Computed values

| Compound | Symmetry | Case | Theory | Remark | Maximum zone-center phonon frequency (no LO-TO splitting) [cm^-1] |
|---|---|---|---|---|---|
| orthorhombic PdTe2 | Pnnm | - | HSE06 | doubtful: it relaxed to a cell whose proportions differ from the given one's by over 8%; without LO-TO splitting | 173 |
| monoclinic InGaAlAs3 | Cm | - | PET-OMAD-S+D3(BJ) (machine-learned potential) | without LO-TO splitting | 355 |
| ThSe2Cl2 | C2/m | -3% biaxial strain in the (001) plane | MACE-MPA-0+D3(BJ) (machine-learned potential) | without LO-TO splitting | 264 |
| Na2Zn2GeSn | P-6m2 | - | r2SCAN | without LO-TO splitting | 200 |
| tetragonal CuSc2InN | P4/mmm | - | r2SCAN | without LO-TO splitting | 460 |
| trigonal In2Al4N3Sb3 | P3m1 | - | MACE-MPA-0 (machine-learned potential) | doubtful: it relaxed to a cell whose proportions differ from the given one's by over 8%; without LO-TO splitting | 636 |
| GdSnN | P4/nmm | - | PBEsol | without LO-TO splitting | 526 |
| antiperovskite Sr3SnO | Pm-3m | -0.8% uniaxial strain along [001] | r2SCAN | without LO-TO splitting | 264 |
| elpasolite Cs2NaLuF6 | - | - | PBEsol | without LO-TO splitting | 476 |
| trigonal HgMg5S3Se3 | P3m1 | - | PBEsol | without LO-TO splitting | 378 |
| RbCrF6 | R-3 | -3.6% biaxial strain in the (0001) plane | PBEsol | without LO-TO splitting | 654 |
| antiperovskite Sc3InN | Pm-3m | -1.2% uniaxial strain along [110] | HSE06 | without LO-TO splitting | 492 |
| orthorhombic Y2RuSi | Amm2 | - | HSE06 | without LO-TO splitting | 337 |
| cubic KAg3SnSe4 | P-43m | - | PBEsol+SOC | without LO-TO splitting | 243 |
| tetragonal Hf3Pd | P4/mmm | - | HSE12s | without LO-TO splitting | 147 |
| fluorite-type AuIn2 | - | +1.6% uniaxial strain along [111] | AM05 | without LO-TO splitting | 132 |